Calculations on the Au–Tl pair (neutral atoms, isolated) (lowest unrestricted SCF solution located) with scalar-relativistic ωB97M-V (remark: unlike r2SCAN's) yield a difference between the numbers of majority- and minority-spin electrons at 0.5 Å of 2.
With harmonic transition-state theory on r2SCAN+rVV10//rev-vdW-DF2, we obtain for dissociation of adsorbed NH2 into NH* and H* on Si-terminated t-WSi2(112) (tetragonal) (remark: the same calculation in rev-vdW-DF2 missed its lab check on barriers; the surface itself rearranges) a log₁₀ of the forward rate constant kf (s⁻¹) at 200 °C of -4.6, a log₁₀ of the forward rate constant kf (s⁻¹) at 300 °C of -1.7, a log₁₀ of the forward rate constant kf (s⁻¹) at 400 °C of 0.3 and a log10 of the reverse reaction rate per site in s⁻¹ at unit coverages and 300 °C of -1.9.
With ωB97M-V//ωB97X-D3(BJ), we obtain for gaseous FeCp(OH)⁺ (cation of: (cyclopentadienyl)(hydroxo)iron) (remark: a ground state's spin is unsure; spin-contaminated) a ground-state multiplicity of 4.
Calculations on SiH2OC(CH3)(CHC(CH3)(O)) adsorbed on Pt(111) with optB88-vdW//rev-vdW-DF2 (remark: the same calculation in rev-vdW-DF2 missed its lab check; some starts fell apart, so it may be short-lived) yield a formation energy (gas-phase reference states: CH4, H2O, SiH4, H2) of 2.36 eV.
Calculations on Hf0.5Zr0.5O2 in the polar orthorhombic Pca2_1 structure with Y replacing 3.12% and Gd replacing 3.12% of the cations, charge-balanced by vacancies on 1.56% of the O sites (cell and ions relaxed to zero stress, single Hf15Zr15YGdO63 SQS cell, single-domain state, 1 along the long axis, 3 along P measured from the fluorite phase) with r2SCAN meta-GGA (remark: not checked against measurements) yield a piezoelectric charge constant d33 of -1.8 pm/V, a piezoelectric charge constant d31 of -2.9 pm/V, a piezoelectric charge constant d32 of -2.6 pm/V, a piezoelectric charge constant d15 of -3.3 pm/V, a piezoelectric charge constant d24 of 7.4 pm/V and a d33,f piezo coefficient of a clamped thin film (c-axis direction) of -3.52 pm/V.
With DFT (PBEsol), we obtain for AlN (wurtzite), Zn content 25% and Ti content 25% of cation sites (fully relaxed, single Al24Zn12Ti12N48 SQS) a c-axis longitudinal speed of sound under open-circuit conditions of 8.07 km/s.
With DFT (PBEsol), we obtain for the band of the antisymmetric C-H stretch of CH2 bonded to C and N (mixed with the antisymmetric C-H stretch of CH3 bonded to N; the higher in wavenumber of 2 such; one mode per cell) at the reacting site after the step O-H* + Hf(NEtMe)4 → O-Hf(NEtMe)3* + HNEtMe on Si(100)-(2×1):H,OH (one of each per dimer, OH at the same end of every dimer in a row) (1.2 nm² per periodic cell) (remark: not checked against measurements; the product may have lower forms) an absolute IR intensity A per cell (E-field perpendicular to the surface) of 0.0 km/mol.
Calculations on R-stacked bilayer MoS2 sliding from the AbA BcB to the AbA CaC configuration (8 GPa pressure applied perpendicular to the layers, first letter is the lowest site, anion sites in capitals) with r2SCAN+rVV10 (remark: not checked against measurements) yield an a (fixed at the monolayer value) of 3.171 Å, a shift in the vacuum electrostatic potential step, Δ(V_above − V_below) of 276.8 mV, a switchable 2D polarization (half the absolute change in out-of-plane dipole moment per unit area) of 1.225 pC/m, an interlayer sliding barrier of 55.60 meV per unit cell, a barrier height per unit area along the sliding path of 6.384 meV/Å² and a peak interlayer shear stress τ_max of 1739 MPa.
Calculations on an O atom (bonded to 3 In and 1 Zn at 1.99 to 2.43 Å) in amorphous InGaZnO4 with a low mass density of 5.53 g cm⁻³ (defect-free, melt-quenched sample 6) with r2SCAN meta-GGA (remark: such values missed their lab check; a learned potential made the glass) yield a ¹⁷O quadrupole coupling constant (C_Q) of 2.01 MHz and an EFG tensor asymmetry of 0.63.
With PBE0-D3(BJ)//ωB97X-D3(BJ), we obtain for the gas-phase ion-pair formation e⁻ + Cu(vtms) → Cu⁻ + SiMe3(vinyl)⁺ + e⁻ (vtms: vinyltrimethylsilane) (remark: not checked against measurements) a reaction threshold energy from thermochemistry at 0 K of 8.21 eV.
Calculations on the gas-phase reaction Rh(EtCp)(chd) → Rh(cyclo[CH2CHCHCHCHCH]) + EtCpH (EtCpH: 1-ethylcyclopentadiene, chd: 1,3-cyclohexadiene) with ωB97M-V//PBE0-D3(BJ) (remark: not checked against measurements; a ground state's spin is unsure) yield a ΔH_rxn at 298 K of 345.9 kJ/mol.
Calculations on the reaction [C5H7O2]* + Hf(MeCp)2Me2 → Me* + [C5H7O2]Hf(MeCp)2Me (Hf(MeCp)2Me2 = dimethylbis(methylcyclopentadienyl)hafnium) at a full inhibitor layer of acetylacetone (enol) (bound by Hacac + NH2* → C5H7O2* + NH3; 3.4 per nm²) on a-Si3N4 slab terminated by NH2 (4.3 nm⁻²) and NH (4.3 nm⁻²) (1.16 nm² periodic slab, gas held at 10 Pa) with transition-state theory on r2SCAN+rVV10 (remark: not checked against measurements; from a constrained structure, not a true saddle; its edge-sharing tetrahedra may be unusually reactive; one patch of a glass that a learned potential made; the slab has a lower form; with estimated vibrations) yield an Arrhenius Ea of the reaction from the adsorbed state at 250 °C of 4.28 eV, a log10 of the pre-exponential factor for the reaction from the adsorbed state in s⁻¹ at 250 °C of 11.3, a base-10 logarithm of the unimolecular rate constant from the adsorbed state in s⁻¹ at 250 °C of -30.0 and a base-10 logarithm of the reactive sticking coefficient, 250 °C of -42.0.
With r2SCAN with semicore states, we obtain for an O atom (bonded to 3 Ga at 1.88 to 2.11 Å) in non-crystalline Ga2O3 (defect-free, melt-quenched sample 3) (remark: such values missed their lab check; a learned potential made the glass) a ¹⁷O quadrupole coupling constant (C_Q) of 3.09 MHz.
Calculations on Ce-doped antipolar orthorhombic Pbca ZrO2 with 6.25% of the cation sites occupied by Ce (+3% biaxial strain relative to the polar phase's (111) plane, lowest-energy orientation for this phase, one Zr30Ce2O64 SQS cell) with DFT (PBEsol) (remark: not checked against measurements) yield a shortest cell edge in the pseudocubic setting of 5.129 Å, an intermediate pseudocubic lattice parameter of 5.149 Å and a longest pseudocubic lattice parameter of 5.325 Å.
Calculations on indium-site chromium (CrIn) in bixbyite indium(III) oxide (charge +1, spin 1, on the In site with 6 O at a mean 2.19 Å, about C2 symmetry, nucleus: In with 6 O at 2.16 to 2.30 Å, 3.35 Å from the atom with the most spin, mean of 2 alike) with DD-PBE0 on HSE06 geometries yield a quadrupolar coupling constant CQ of ¹¹⁵In of 198 MHz and a spin-up minus spin-down electron count in the atom's Voronoi cell of 0.004 electrons.
Calculations on the hydrogen interstitial (H_i) in wurtzite gallium nitride (q = +1) with HSE06 hybrid DFT (remark: rough, as an atom is too loosely held to be harmonic) yield a H self-force constant along the softest principal axis of 1.2 eV/Å², an intermediate principal value of the onsite force-constant tensor Φii of the hydrogen atom of 1.2 eV/Å² and an on-site spring constant k_max of hydrogen in the direction of greatest stiffness of 47.7 eV/Å².
With HSE06 hybrid DFT, we obtain for an O vacancy with 2 La in place of Hf and Zr beside it near the interface of orthorhombic Hf0.5Zr0.5O2(100) on amorphous SiO2 (0.3 Å into the orthorhombic Hf0.5Zr0.5O2 from interface 1) (remark: one site in one model; this method missed its lab check) an Et − EV (0/-2, o-Hf0.5Zr0.5O2) of 4.84 eV.
Calculations on CH3CH2CH(ads) → CH3CH2C(ads) + H(ads) on NiSi(111) with mixed Ni/Si termination with harmonic transition-state theory on optB88-vdW//rev-vdW-DF2 (remark: the same calculation in rev-vdW-DF2 missed its lab check on barriers) yield a log₁₀ of the forward rate constant kf (s⁻¹) at 200 °C of 2.5, a log₁₀ of the forward rate constant kf (s⁻¹) at 300 °C of 4.5, a log₁₀ of the forward rate constant kf (s⁻¹) at 400 °C of 5.8 and a log10 of the reverse reaction rate per site in s⁻¹ at unit coverages and 300 °C of 3.7.
Calculations on the Fe–Ga pair (neutral atoms, isolated) (lowest state identified, atoms colliding head-on, vs. initial relative kinetic energy) with scalar-relativistic MP2 (remark: not checked against measurements; far from CCSD(T), as second order isn't enough) yield a r_min(E = 10 eV) of 1.464 Å and a r_min(E = 30 eV) of 1.229 Å.
With transition-state theory on r2SCAN+rVV10, we obtain for the reaction Si-O + H2 → Si-H + H-O of one molecule with one Si-O bond in glassy Si2N2O (one site picked for a low-lying TS, d(Si–O) = 1.63 Å, ∠Si–O–Si = 120°, attacked Si bound to 3 O + 1 N, leaving O to 2 Si) (remark: not checked against measurements; a learned potential made the glass; the attacked bond doesn't fully break; no tunnelling or back reaction) a lg A at 900 °C (prefactor A in s⁻¹, incl. ZPVE contribution) of 11.3.
With harmonic transition-state theory on RPBE//rev-vdW-DF2, we obtain for MoCl5* → MoCl4* + Cl* on Mo(110) already carrying 3.6 × 10¹⁴ CH3/cm² (slab cell with a surface area of 1.12 nm²) (remark: the saddle has no imaginary mode on a rigid slab; the layer rearranges into a higher form than its reference, and a lower one may exist; may be too fast, as any rise to the separated fragments isn't counted) a log10 of the probability of reaction per impinging gas molecule at 300 °C, provided the layer does not block it of 0.0.
Calculations on the gas-phase dissociation Ta(tBu)F4 → Ta(tBu)F3 + F with B2GP-PLYP-D3(BJ)//ωB97X-D3(BJ) (remark: not checked against measurements) yield a BDE at 0 K of 6.13 eV.
Calculations on polar orthorhombic (Pca21) ZrO2 with Yb on 18.8% of the cation sites and compensating vacancies on 4.69% of the O sites (stress-free, one quasi-random Zr26Yb6O61 cell) with DFT-LDA (remark: not checked against measurements; the polar phase is strongly distorted) yield an average high-frequency dielectric constant ε∞ of 5.23.
Calculations on Cl in place of one Ti atom in the top plane of the Si/Ti-terminated C54-TiSi2(131) surface (axes a < b < c, Cl relaxes off the site) with RPBE on rescaled rev-vdW-DF2 geometries (remark: the same calculation in rev-vdW-DF2 missed its lab check on pure metals; metastable, as the impurity lies lower away from the site; reference state: a host atom moved far off its site; reference state: metastable, as a structure with a displaced host atom lies lower) yield an E_seg (vs. equivalent site 4.6 Å deep, negative when this site is preferred) of -4.63 eV.
With r2SCAN meta-GGA, we obtain for an O vacancy with added S near the interface of amorphous Al2O3 on amorphous InGaZnO4 (0.6 Å into the amorphous Al2O3 from interface 1) (remark: one site in one model; one charge is only metastable; includes a wider rearrangement of the stack; the same calculation in HSE06 missed its lab check) a +2/+1 CTL referenced to the VBM of amorphous InGaZnO4 of 1.57 eV.
With PBEsol ΔSCF on HSE06 geometries, we obtain for an O atom (bonded to 4 Al at 1.78 to 2.07 Å; 4.9 Å into the amorphous Al2O3 from the interface at the Ga face (0001) of Al0.25Ga0.75N) in a stack of Al2O3-covered Al0.25Ga0.75N(0001) (remark: atoms' shifts narrowly missed their lab check; one small model of the interface; the glass has partly ordered) an O 1s CLS vs. mean BE inside a-Al2O3 of -0.07 eV, an initial-state contribution to the O 1s core-level shift relative to the mean line inside the amorphous Al2O3 of -0.10 eV and a total minus initial-state O 1s core-level shift (both relative to the mean line inside the amorphous Al2O3) of 0.03 eV.
Calculations on an O atom (bonded to 1 In, 1 Ga and 1 Zn at 1.81 to 2.34 Å) in a-In–Ga–Zn–O with cation ratio In:Ga:Zn = 1:1:4 (defect-free, melt-quenched sample 4) with LAK on r2SCAN geometries (remark: such values missed their lab check; a learned potential made the glass) yield a ¹⁷O quadrupole coupling constant (C_Q) of 4.52 MHz.
With HSE06-D3(BJ)//r2SCAN+rVV10, we obtain for the reaction H(g) + Cl* → HCl(g) (abstraction by a radical) at a surface Ge atom next to Ge on Cl-covered Si(001)-2×1 (in-plane supercell area 2.36 nm²) (remark: r2SCAN+rVV10 missed its lab check on barriers) an energy barrier measured from the adsorbed state of 0.15 eV, a transition-state energy relative to the separated reactants of 0.13 eV, a backward barrier from the adsorbed products of 1.26 eV and a max(Ej − Ei) over all states i and later states j of the reaction path, including the desorbed state of 0.30 eV.
Calculations on the γ-line for a rigid shift of 1/6[11-2] on the (111) plane of boron nitride (BN) (space group F-43m) (slip between the closely spaced atomic planes (glide set)) with r2SCAN meta-GGA yield a length of the slip vector, b of 1.474 Å.
With TASK, we obtain for O vacancy in the vicinity of the a-InGa3Zn2O8/a-HfO2 interface (distance to interface 1 = 6.3 Å, in a-InGa3Zn2O8, nearest neighbors 2 × Ga, 1 × In) (remark: one site in one model; a metastable level in HSE06; the glass itself may hold the carrier; the same calculation in HSE06 missed its lab check) a +1/0 CTL referenced to the VBM of amorphous InGa3Zn2O8 of 0.77 eV.
Calculations on the Mn-doped (11-23)[1-100] symmetric tilt grain boundary in hcp Ru (sitting substitutionally on Ru positions, solute excess counted as 3.63 solute atoms per nm²) with LDA + Landauer transport (remark: the same calculation in r2SCAN missed its lab check on pure metals' clean boundaries; what a magnetic solute adds depends strongly on the functional; may not be converged) yield an increase in resistance-area product over the clean boundary of -0.020 fΩ m², an AR of 0.624 fΩ m², an electron reflection coefficient R (mean) of 52.0 % and a ballistic Landauer conductance per unit area of 0.8337 ×10¹⁵ S/m².
Calculations on the gas-phase reaction AlMeF2 → AlMeF + F with r2SCAN-D4//PBE0-D3(BJ) (remark: not checked against measurements) yield a ΔH_diss(298 K) of the bond of 646.7 kJ/mol.